Calculated properties

SrPt3Ga2 in P6/mmm, neutral Sr-on-Ga antisite, 36-atom cell
functional: PBEsol
D(E) averaged from about 0.4 eV below to about 0.4 eV above E_F: 0.312 states/eV per atom

Ir3CuAl4 in P4/mmm
functional: HSE06
D(E) averaged from about 0.4 eV below to about 0.4 eV above E_F: 0.147 states/eV per atom

Sr3Co2O4Cl2 in I4/mmm
functional: HSE12s
highest spin moment of any atom: 2.637 μ_B

AlCSc2Y in #123
functional: SOGGA
remark: doubtful: the average over energy may be far from the value at the Fermi level itself, and can even change the other way
D(E) averaged from about 0.4 eV below to about 0.4 eV above E_F: 0.449 states/eV per atom

Ba2O2SeTeZn2 in #156, (11-20) slab, thickness t = 6.3 Å
functional: PBEsol
VBM depth below vacuum: 4.4 eV

Y8C4Bi in C2/m, (110) surface, 6.9 Å film
functional: HSE06
remark: doubtful: the gap is so narrow that the bands may be crossed or inverted
calculated minimum direct band gap: 0.145 eV

Ag3F7Ti in #160, Bi atom occupying a Ti lattice site, on 1 of 4 sublattice sites
functional: DSH
calculated widest DOS gap near the Fermi level E_F: 3.805 eV
calculated gap between the highest occupied and lowest unoccupied levels: 1.435 eV
net spin magnetization integrated over the cell: 1 μ_B
highest spin moment of any atom: 0.177 μ_B

AgAu4Cu2Sn5 in #156, Pt atom occupying an Au lattice site (site 2 of 4), on 1 of 12 sublattice sites
functional: r2SCAN
D(E) averaged from about 0.4 eV below to about 0.4 eV above E_F: 0.363 states/eV per atom

Ag5Sr in #216
functional: r2SCAN
lattice constant a: 7.945 angstrom

V5Mo3 in P4/mmm
functional: r2SCAN+rVV10
D(E) averaged from about 0.2 eV below to about 0.2 eV above E_F: 1.027 states/eV per atom

NbS6Sn2 in #12, 2D sheet, number of layers: 2
functional: HISS
remark: doubtful
vacuum work function: 5.9 eV

CrKO8S2 in #147, N atom occupying an O lattice site (4-fold site), on 1 of 24 sublattice sites
functional: PBEsol
net spin magnetization integrated over the cell: 8 μ_B
highest spin moment of any atom: 2.288 μ_B